{"formula": "rhombohedral ordered Mg0.5Cd0.5Se", "sg": "R3m, rhombohedral", "xc": "GLLB-SC", "calculated band gap [eV]": 2.60}
{"formula": "orthorhombic ordered Mg0.2Cd0.8S", "sg": "Imm2, orthorhombic", "xc": "LDA", "calculated band gap [eV]": 1.14}
{"formula": "Au", "sg": "Fm-3m", "case": "-3% uniaxial strain along [001]", "xc": "OFR2", "calculated band gap [eV]": 0.00, "experiment": "unstrained Au (Fm-3m): band gap 0 eV (a metal, no gap)"}
{"formula": "tetragonal ordered Mg0.5Zn0.5O", "sg": "P-4m2, tetragonal", "case": "at 3 GPa", "xc": "QSGW", "calculated band gap [eV]": 5.65, "experiment": "Mg0.5Zn0.5O (alloy): band gap 4.5 eV (film, metastable solid solution)"}
{"formula": "trigonal PbSnGe2Te6", "sg": "P312, trigonal", "case": "-1% biaxial strain in the (0001) plane", "xc": "r2SCAN+rVV10", "calculated band gap [eV]": 0.00}
{"formula": "tetragonal Mg3BN3", "sg": "P4/mmm, tetragonal", "case": "+0.8% biaxial strain in the (001) plane", "xc": "MN12-SX", "calculated band gap [eV]": 1.26}
{"formula": "tetragonal Ni4Ca2SrBaSi4", "sg": "I4mm, tetragonal", "xc": "HISS+SOC", "calculated band gap [eV]": 0.00}
{"formula": "tetragonal TiSi5Mo2Ru4", "sg": "I4/mmm, tetragonal", "xc": "LDA", "calculated band gap [eV]": 0.00}
{"formula": "monoclinic YClBr2", "sg": "C2/m, monoclinic", "case": "+1.5% biaxial strain in the (001) plane", "xc": "HSE06+D3", "calculated band gap [eV]": 5.38}
{"formula": "orthorhombic Zn2SnBe2Se5", "sg": "Imm2, orthorhombic", "xc": "optB88-vdW", "calculated band gap [eV]": 0.49}
{"formula": "orthorhombic GaYCaSi", "sg": "Amm2, orthorhombic", "xc": "HSE03", "calculated band gap [eV]": 0.00}
{"formula": "half-Heusler BiRhTi", "xc": "PBEsol+DMFT", "calculated band gap [eV]": 0.68}